We ran perturbation theory (r2SCAN) on Pd3TeO6 (space group C2/m) (temperature: 900, bands: hse06, carriers: electrons, doping: 19) and found that its electronic permittivity, as AMSET was given it is 8.5. When LiCu2Si (space group Fm-3m) is calculated with r2SCAN, the formation energy is -0.21 eV/atom. We ran r2SCAN+rVV10 on Ga8Sn3Te17 (space group Pm) and found that its magnetic moment is 0.00 μB/atom. When Cu2B2Se3S (space group C2) is calculated with HSE06, the magnetic moment is 0.00 μB/atom. When Li5Ni4GaTi2O12(101) surface (space group C2) is calculated with r2SCAN, the ionization potential is 4.98 eV. When ordered K0.25Na0.75Si2 (space group P6/mmm) is calculated with r2SCAN, the volume is 22.5 Å³/atom. When SmS2 (space group Immm) is calculated with r2SCAN (remark: 4f levels left out), the computed least direct gap is 1.67 eV. When CH2B3N3 (space group Pmm2) is calculated with r2SCAN, static, by perturbation theory, the powder-averaged static d is 7.21 pm/V and the largest static d for like polarisations is 10.50 pm/V. When GaAlSi2Se2(01-11) surface (space group P-3m1) is calculated with r2SCAN+D4, the surface energy is 0.98 J/m2. When zinc-blende gallium nitride (temperature: 300, bands: hse06, carriers: holes, doping: 19) is calculated with perturbation theory (r2SCAN), the electronic permittivity, as AMSET was given it is 5.5. When lead palladium oxide (space group Imma) is calculated with r2SCAN+rVV10, the computed band gap is 0.00 eV. When La3InSiTe7 (space group P63) is calculated with r2SCAN, the volume is 32.9 Å³/atom. We ran PBEsol, with the gap widened to HSE06's on PrBiO3 (space group R3c) (remark: 4f levels left out) and found that its electronic permittivity with the gap widened to HSE06's is 4.9 and its static permittivity with the gap widened to HSE06's is 20.1. We ran r2SCAN on Mg2TaN3(100) surface (space group Cmc21) and found that its ionization potential is 4.90 eV. We ran Boltzmann equation in the hybrid HSE06 on ordered In0.125Ga0.875N (space group Cm) and found that its ratio of the best direction's lattice thermal conductivity to the worst's at 300 K by the Boltzmann equation in HSE06 is 1.09, its lattice thermal conductivity in its worst direction at 300 K by the Boltzmann equation in HSE06 is 95.03 W/(m K), its mean width of the phonons, as a share of their frequency, at 300 K by the Boltzmann equation in HSE06 is 0.22 % and its mean lattice thermal conductivity in HSE06 at 300 K is 100.4 W/(m K). We ran r2SCAN+rVV10 on LiZnSn (space group F-43m) and found that its volume is 19.9 Å³/atom. We ran r2SCAN+D4 on the (010) surface of Th2Te5 (space group Cmcm) and found that its work function is 4.61 eV. When CsAu9Ga16(001) surface (space group P4/mmm) is calculated with r2SCAN+rVV10, the work function is 1.50 eV. When TiTaRu2 (space group Fm-3m) is calculated with PBEsol, the magnetic moment is 0.00 μB/atom. When Na5Tb4Si4O16F (space group I-4) is calculated with HSE06 (remark: 4f levels left out), the computed least direct gap is 6.67 eV. We ran HSE06 with spin-orbit coupling where it matters, at 300 K on MnAlSi (space group I4mm) and found that its density-of-states mass of the electrons in HSE06 is 2.02 mₑ. When tellurium dioxide(110) surface (space group Pbcn) is calculated with r2SCAN, the surface energy is 0.14 J/m2. When ZrCu6Ga6 (space group Immm) is calculated with r2SCAN, the root-mean-square Fermi velocity is 7.82 10⁵ m/s. When MgBe2Sc2Ti2O10 (space group P21/c) is calculated with r2SCAN, the formation energy is -3.37 eV/atom.